{"formula": "rhombohedral MnCo4Ga3 intermetallic", "sg": "#166", "xc": "HISS", "magnetization M [Bohr magnetons per atom]": 1.43}